rhombohedral YOF (R-3m), Fe on Y's site
functional: DD-RSH-CAM
remark: less sure for a partly filled d or f shell; the host's gap may be too wide; this method missed its lab check
ε(0/-) − Ev: 5.10 eV
Ec − ε(0/-): 3.43 eV
ε(-/2-) − Ev: 7.63 eV
Ec − ε(-/2-): 0.90 eV

indium aluminum arsenide (InAl₃As₄) (No. 215), Siᵢ, an ordered alloy
functional: DD-RSH-CAM
remark: a charge may not be stable; a lower state may be missing; this method missed its lab check
ε(0/2-) − Ev: 1.98 eV
Ec − ε(0/2-): 0.27 eV

Al₇BN₈ (No. 8), Ir_{Al}, an ordered alloy, on the 4b site with 4 N neighbours at a mean 1.90 Å
functional: r2SCAN with HSE06 band edges
remark: spin-orbit coupling matters here, and is left out; less sure for a partly filled d or f shell; an unsure finite-size correction; the host's gap may be too narrow
ε(3+/2+) − Ev: 0.49 eV
Ec − ε(3+/2+): 4.59 eV
ε(3-/4-) − Ev: 4.50 eV
Ec − ε(3-/4-): 0.58 eV

C-type La₂O₃, Nb_{La}, on the 24d site with 6 O neighbours at a mean 2.45 Å
functional: DD-RSH-CAM
remark: less sure for a partly filled d or f shell; r2SCAN misplaces the host's 4f levels; the host's gap may be too wide
ε(0/-) − Ev: 5.51 eV
Ec − ε(0/-): 0.71 eV
ε(-/2-) − Ev: 5.77 eV
Ec − ε(-/2-): 0.45 eV

α-Al₂O₃ (No. 167), (Ca_{Al}–Zr_{Al}) defect complex, in its lowest form at each charge
functional: HSE06
remark: not checked against measurements
ε(+/0) − Ev: 0.70 eV
pressure coefficient of the (+1/0) charge transition level with respect to the valence band edge: -4 meV/GPa
shift per unit pressure of the (+1/0) trap depth measured from the conduction band edge, EC − ET: 55 meV/GPa

quartz (SiO₂) (No. 154), (Zr_{Si}–V_{Si}) defect complex, net spin 1 μB at charge +1 and 0 μB at charge 0
functional: DD-r2SCAN
ε(+/0) − Ev: 2.84 eV
Ec − ε(+/0): 7.74 eV

Bi₃SbTe₆ (No. 166), Asᵢ, an ordered alloy
functional: r2SCAN+rVV10 with HSE06 band edges
remark: a lower state may be missing; spin-orbit coupling matters here, and is left out; this method missed its lab check
ε(3+/+) − Ev: 0.40 eV
Ec − ε(3+/+): 0.30 eV
ε(+/-) − Ev: 0.44 eV
Ec − ε(+/-): 0.26 eV

rhombohedral LaAlO3 (R-3c), interstitial W
functional: G0W0@r2SCAN + r2SCAN relaxation energies
remark: a lower state may be missing; spin-orbit coupling matters here, and is left out; less sure for a partly filled d or f shell; r2SCAN misplaces the host's 4f levels; an unsure finite-size correction; the host's gap may be too narrow; the guest may have taken a host atom's site; not converged with the cell's size; not checked against measurements
ε(6+/5+) − Ev: 2.25 eV